m-ZrO2 (space group P21/c) with substitutional Y at 3.12% of cation sites and F at 1.56% of anion sites, σ = 0, single SQS configuration, Zr31YO63F; PBEsol (remark: not checked against measurements); energy relative to the polar Pca21 phase -49.4 meV per formula unit
gas-phase dissociative electron attachment e⁻ + GeCl(OMe) → GeCl⁻ + OCH3; PBE0-D3(BJ)//ωB97X-D3(BJ) (remark: not checked against measurements); thermochemical threshold energy at 0 K 2.42 eV
Rh(CO)⁻ + CO⁺ ion-pair channel of gas-phase Rh(CO)2 under electron impact; B2GP-PLYP-D3(BJ)//ωB97X-D3(BJ) (remark: not checked against measurements); thermochemical threshold energy at 0 K 14.05 eV
a-In–Ga–Zn–O with cation ratio In:Ga:Zn = 5:1:3, O atom (bonded to 4 In at 2.11 to 2.24 Å), sample 1, generated by quenching, no defect introduced; HSE06 on r2SCAN geometries (remark: such values missed their lab check; a learned potential made the glass; the sign means little, as η is near 1); quadrupole coupling C_Q of ¹⁷O -1.87 MHz
α-cristobalite SiO2(101) with 4.9 single silanols per nm², reaction O-H* + Si(nPr)(OMe)3 → O-Si(nPr)(OMe)2* + MeOH (first ligand exchange), 1.63 nm² cell; ωB97M-V//r2SCAN+rVV10 (remark: r2SCAN+rVV10 missed its lab check on barriers; a higher saddle may lie on the way); activation barrier (from the adsorbed state) 1.11 eV; transition-state energy (relative to the separated reactants) 0.05 eV; reverse barrier (from the adsorbed products) 1.28 eV
gas-phase reaction Si(OMe)3(dmae) → Si(OMe)3 + dmae, dmae: 2-dimethylaminoethoxo; PBE0-D3(BJ) (remark: not checked against measurements); bond dissociation enthalpy at 298 K 479.8 kJ/mol; reaction entropy at 298 K and 1 bar 210 J/(mol K)
process HF + Sn(OH)3(OGa(OH)2(H2O)) → Ga(OH)3(H2O) + SnF(OH)3 in the aqueous phase, undissociated species, c = 1 mol/L, pure H2O as implicit solvent only; ωB97M-V/SMD//B3LYP-D4 (remark: checked against only a few measurements; the continuum hydrates HF too weakly); Gibbs energy of reaction at 25 °C -26.7 kJ/mol; electronic energy of reaction -3.4 kJ/mol
substoichiometric polar Pca2_1 Hf0.5Zr0.5O2 with uncompensated oxygen vacancies occupying 1.56% of the O sublattice, zero stress, one Hf16Zr16O63 SQS supercell, coherent switching path through the t-phase; PBEsol (remark: the same calculation in r2SCAN+rVV10 missed its lab check; real films switch at far lower fields); intrinsic coercive field from the path's steepest slope (forward) 14.7 MV/cm; intrinsic coercive field from the path's steepest slope (backward) 13.8 MV/cm